Computed values

Calculations on Al1 K1 Si1 in P4/nmm (pair: Al Si) with PET-MAD, in a cluster expansion on structures that the potential relaxed and DFT didn't (remark: or higher) yield an order–disorder Tc (MLIP cluster expansion) of 4000 K and an onset temperature of the fully disordered phase (ML-potential cluster expansion) of 4000 K.

With HSE06 hybrid DFT, we obtain for Cu2InGaO4 in R-3m a heat of formation of -1.27 eV atom⁻¹.

Calculations on WTc2Sn in Fm-3m with r2SCAN meta-GGA yield a formation energy ΔEcp relative to the most competing phases of 23 meV per atom and a Fermi-level density of states of 0.24 per eV per atom.

Calculations on ordered Na0.5Li0.5MgAs in P-4m2 with r2SCAN+rVV10 yield a pressure derivative of the average refractive index (dn/dP) of -13.09 10⁻³ per GPa, a maximum stress-optic constant C of 18.54 per TPa, a maximum M2 (longitudinal acoustic mode) of 14.16 10⁻¹⁵ s³/kg and a highest value of the Brillouin figure n⁷p²/(ρv) of 123.4 10⁻⁹ m² s/kg.

With r2SCAN, of the electrons alone, at long wavelengths, we obtain for Na2PdAs2 in Cmcm a refractive index of 3.527 and a birefringence of 0.928.

Calculations on Br14 Pb5 Sr3 Te1 in Imm2 with r2SCAN meta-GGA yield a calculated lowest direct bandgap of 2.38 eV.

Calculations on K1 Ni2 S3 in Cmcm with r2SCAN meta-GGA yield a maximum local moment m_max of 0.71 Bohr magnetons, a magnetization of 0.00 T, an abs((N_↑ − N_↓)/(N_↑ + N_↓)) at EF of 0.0 % and a min(E_non-FM) − EFM of -21 meV per magnetic atom.

With r2SCAN+D4, we obtain for NbSBr in R3m a total magnetic moment per atom of 0.00 Bohr magnetons per atom.

Calculations on Cu2 Mg3 Sn3 in P3m1 with r2SCAN meta-GGA yield a V/N of 21.5 Å3/atom.

Calculations on HgCl2·H2O in P21 with r2SCAN+rVV10 yield a bulk elastic modulus of 16 GPa.

With r2SCAN meta-GGA, we obtain for Li2CaGeO4 (lithium calcium germanate) in Pmn21 a ρ of 3.49 g cm⁻³, a formation energy ΔEcp relative to the most competing phases of 13 meV per atom and an E_coh per atom of 5.00 eV atom⁻¹.

With r2SCAN meta-GGA, we obtain for LiPd2Al in I4/mmm a heat of formation of -0.81 eV atom⁻¹.

With r2SCAN meta-GGA, we obtain for O5 Ta1 V1 in Cc a heat of formation of -2.80 eV atom⁻¹.

With r2SCAN+rVV10, we obtain for Cs2 I6 La1 Li1 in P21/c a total magnetic moment per atom of 0.00 Bohr magnetons per atom.

Calculations on CsCl-type HoZn with r2SCAN meta-GGA yield a ρ(300 K) for 8 nm × 8 nm wire from r2SCAN of 58.8 μΩ-cm.

Calculations on NaCuHfSeS2 in Cmcm with r2SCAN, averaged at 300 K yield an average hole effective mass of 0.55 m_0.

With the Bethe-Salpeter equation (on r2SCAN's bands), we obtain for SbPI6 in R3 (gap: HSE06) a BSE-calculated electron–hole binding energy of the lowest-lying spin-singlet exciton of 0.382 eV, an energy separation from S1 to the first bright excitonic state of 28 meV, an energy of the first non-dark singlet exciton relative to the lowest singlet of 0.000 meV, a total oscillator strength of the first bright excitonic transition of 0.89 per nm³, an oscillator strength of the first bright exciton along its strongest polarization direction of 1.3 per nm³ and an energy of the lowest singlet exciton relative to the lowest triplet of 402.1 meV.

Calculations on Br12 Ga4 Rb3 Sb1 in I23 with r2SCAN+rVV10 yield a ρ of 4.03 g cm⁻³ and an E_coh per atom of 2.99 eV atom⁻¹.

With r2SCAN+rVV10, we obtain for Cs2NaCoCl6 in Fm-3m a V/N of 25.6 Å3/atom.

With r2SCAN meta-GGA, we obtain for Ga3 Mg5 in I4/mcm an average interband ε2 from 800 to 2500 nm of 72.9, an average C_abs/V of a small sphere in water (λ = 700–1350 nm) of 2.1 μm² per μm³ and an average C_abs/V of a small sphere in water (λ = 400–700 nm) of 9.8 μm² per μm³.

With isotropic Eliashberg theory in PBEsol, we obtain for Cu2 Zn1 Zr1 in Fm-3m an isotropic Eliashberg Tc of 0.0 K.

With r2SCAN meta-GGA, we obtain for Bi2 Br2 Ca1 in P-3m1 a ρ of 5.36 g cm⁻³, a formation energy ΔEcp relative to the most competing phases of 33 meV per atom and an E_coh per atom of 3.22 eV atom⁻¹.

Calculations on Na2 Pd1 Sb2 in Cmcm with r2SCAN+rVV10 yield a total magnetic moment per atom of 0.00 Bohr magnetons per atom.

With HSE06 hybrid DFT, we obtain for H3 Li1 Mg1 in R3 a calculated band gap of 4.35 eV.

With r2SCAN meta-GGA, we obtain for Li2BiInS4 in P2/c a V/N of 20.3 Å3/atom.

With r2SCAN meta-GGA, we obtain for As1 Ge1 Ta1 in P4/nmm an intraband plasma energy at the r2SCAN level of 2.61 eV, a ρ(300 K) for 8 nm × 8 nm wire from r2SCAN of 76.4 μΩ-cm, a phonon-limited resistivity at 77 K from the Ziman formula (r2SCAN) of 7.51 μΩ-cm, a temperature coefficient of the phonon-limited resistivity at room temperature in r2SCAN of 0.366 % per K, a Drude relaxation time at room temperature (r2SCAN) of 13.9 fs and a resistivity ratio of the least conductive to the most conductive direction at the r2SCAN level of 2.15.

Calculations on Ag44 O15 in P-42m with r2SCAN meta-GGA yield a heat of formation of -0.10 eV atom⁻¹.

Calculations on B1 Pt5 Tc4 in R3m with DFT-LDA yield a TDDFT absorption depth at 30.4 nm of 9.6 nm, a TDDFT absorption depth at 58.4 nm of 4.1 nm, a R(30.4 nm) from TDDFT of 1.92 % and a R(58.4 nm) from TDDFT of 32.1 %.

Calculations on Os1 Ta2 Tc2 Zr1 in Pmma with r2SCAN meta-GGA yield a ρ of 14.11 g cm⁻³, a formation energy ΔEcp relative to the most competing phases of 17 meV per atom, an E_coh per atom of 7.62 eV atom⁻¹ and a Fermi-level density of states of 0.21 per eV per atom.

With DFT (PBE), we obtain for Al1 Re1 Si1 in P4/mmm a ρ of 9.72 g cm⁻³, a formation energy ΔEcp relative to the most competing phases of 58 meV per atom, an E_coh per atom of 5.68 eV atom⁻¹ and a Fermi-level density of states of 0.11 per eV per atom.

Calculations on Ga2 Li2 Mg1 in I41/amd with DFT (PBE) yield a heat of formation of -0.14 eV atom⁻¹.

With HSE06 hybrid DFT, we obtain for Li2 N1 O2 P1 in Cmc21 a heat of formation of -1.98 eV atom⁻¹.